{"formula": "adsorbed NH on a bare monoclinic ZrO2 (-111) surface", "case": "associative (non-dissociative) adsorption at 0.75 nm⁻²", "xc": "HSE06-D3//r²SCAN+rVV10", "remark": "not checked against measurements", "adsorption energy E_ads (negative = exothermic) [eV]": -2.47}
{"formula": "amorphous Al2O3 film between (110)-oriented tungsten electrodes", "case": "model's only O atom bonded to three Al and one W in the amorphous Al2O3 in a stack", "xc": "PBEsol on r²SCAN geometries", "remark": "atoms' shifts narrowly missed their lab check; one small model of the interface; the stack has a lower, rebuilt form; the shift's zero is unsure by a few tenths of an eV", "initial-state O 1s binding-energy shift (relative to the mean line 3 to 5.5 Å from the metal in the amorphous Al2O3) [eV]": -0.33}
{"formula": "wurtzite-type ZnO", "case": "uniform switching path through layered-hexagonal, (0001) film, ε_biax = +2%", "xc": "DFT-PBEsol", "remark": "not checked against measurements", "polarisation switching barrier [meV per formula unit]": 155.8}
{"formula": "OH-terminated amorphous Al2O3 (7.2 OH nm⁻²)", "case": "reaction MoOF4 → MoOF3* + F* at a full inhibitor layer of (dimethylamino)trimethylsilane (bound by SiMe3(NMe2) + H* → SiC3H9* + C2H7N; 2.7 per nm²), A = 1.11 nm², P = 10 Pa", "xc": "transition-state theory on rev-vdW-DF2//r²SCAN+rVV10", "remark": "not checked against measurements; from a constrained structure, not a true saddle; one patch of a glass that a learned potential made; the product can fall back, so it assumes a further step that takes 1 s; the slab has a lower form; with estimated vibrations", "common logarithm of the net per-site reaction rate in s⁻¹ at 250 °C, competition from other reactions ignored": -14.9, "common logarithm of the net per-site reaction rate in s⁻¹ at 400 °C, competition from other reactions ignored": -14.7, "common logarithm of the net per-site reaction rate in s⁻¹ at 550 °C, competition from other reactions ignored": -14.6}
{"formula": "bare Cu(111) slab", "case": "tetrakis(dimethylamido)hafnium adsorbed on a full inhibitor layer of hexanethiol (bound by HexSH → C6H13S* + ½ H2; 6.1 per nm²), less one molecule per cell,, slab cell with a surface area of 1.48 nm²", "xc": "transition-state theory on optB88-vdW//r²SCAN+rVV10", "remark": "not checked against measurements; with estimated vibrations", "lg(k_des/s⁻¹), molecular desorption, T = 150 °C": 10.7, "lg(k_des/s⁻¹), molecular desorption, T = 250 °C": 12.3}
{"formula": "amorphous mixed oxide of indium, gallium and zinc in the atomic proportions 10:1:1", "case": "Zn atom (bonded to 4 O; 3.15 Å from the defect) at an O vacancy (charge +2; the missing O was bonded to 3 In and 1 Zn; nearest metals Zn at 2.3 Å, In at 2.3 Å, In at 2.4 Å, In at 2.7 Å and Zn at 3.1 Å)", "xc": "DFT (r2SCAN)", "remark": "such values missed their lab check; a learned potential made the glass; the sign means little, as η is near 1", "electric quadrupole interaction constant C_Q(⁶⁷Zn) [MHz]": 17.7, "electric field gradient asymmetry parameter": 0.92}
{"formula": "CH2N(ads) → HCN(ads) + H(ads) on Si-terminated RhSi(011) (MnP type, axes b < a < c)", "xc": "harmonic transition-state theory on RPBE//rev-vdW-DF2", "log10 of the rate constant of the forward reaction in s⁻¹ at 200 °C": 1.4, "log10 of the rate constant of the forward reaction in s⁻¹ at 300 °C": 3.3, "log10 of the rate constant of the forward reaction in s⁻¹ at 400 °C": 4.6, "log₁₀(k_−1/s⁻¹), reverse step, per site with θ = 1 for each reacting adsorbate, T = 300 °C": 7.8}
{"formula": "reaction Ti(CH3CH(CH2)CH3)(N(CH3)2)2Cl* + H* → Ti(N(CH3)2)2Cl* + CH3CH(CH3)CH3* on Al-terminated Al3Ti(110)", "xc": "harmonic transition-state theory on rev-vdW-DF2", "remark": "this method missed its lab check on barriers", "log10 of the forward rate constant in s⁻¹ at 200 °C, per site at unit coverages": 9.0, "log10 of the forward rate constant in s⁻¹ at 300 °C, per site at unit coverages": 9.8, "log10 of the forward rate constant in s⁻¹ at 400 °C, per site at unit coverages": 10.3, "log₁₀(k_−1/s⁻¹), reverse step, per site with θ = 1 for each reacting adsorbate, T = 300 °C": -1.3}
{"formula": "GaN (gallium mononitride)", "case": "Sc(Ga)-V(N) complex, spin state with total moment 0 μB for defect charge +1 and 1 μB for defect charge 0", "xc": "DFT (r2SCAN)", "offset ΔQ of the potential energy curve minima for charge states +1 and 0 [amu^½ Å]": 2.29, "maximum ionic displacement between the +1 and 0 charge states [Å]": 0.13}
{"formula": "SiC (carborundum)", "sg": "F-43m, cubic", "case": "intrinsic stacking fault on (111), εzz = −3% (z ∥ plane normal), enthalpy at the corresponding fixed σzz", "xc": "HSE06 on r²SCAN geometries", "potential energy offset for electrons across the fault, cation-face side minus anion-face side [eV]": 0.342}
{"formula": "substitutional Mg impurity at a lattice site 4.6 Å beneath the (110) surface of Nb", "xc": "BEEF-vdW on rescaled rev-vdW-DF2 geometries", "remark": "the same calculation in rev-vdW-DF2 missed its lab check on pure metals", "substitution energy of Mg for Nb relative to bulk Mg and bulk Nb [eV]": 0.81}
{"formula": "OH-terminated amorphous SiO2 (4.1 OH nm⁻²)", "case": "reaction [C5H9O2]* + Ru(tmm)(CO)3 → [C5H9O2]Ru(tmm)(CO)2* + CO (Ru(tmm)(CO)3 = tricarbonyl(trimethylenemethane)ruthenium) at a full inhibitor layer of pivalic acid (bound by tBuCOOH + OH* → C5H9O2* + H2O; 2.8 per nm²), A = 1.45 nm², P = 10 Pa", "xc": "transition-state theory on r²SCAN+rVV10", "remark": "not checked against measurements; an unconfirmed saddle; one patch of a glass that a learned potential made; the slab has a lower form; with estimated vibrations", "kB T² d ln k/dT for the reaction from the adsorbed state at 250 °C [eV]": 2.13, "log10 of the frequency factor for reaction of the adsorbed molecule in s⁻¹ at 250 °C": 11.9, "log k (base 10, k in s⁻¹) for the surface reaction from the adsorbed state at 250 °C": -8.6, "log10 kr (reverse reaction, kr in s⁻¹) at 250 °C": 8.9, "log10 γ (γ = reaction probability per collision) at 250 °C": -21.1}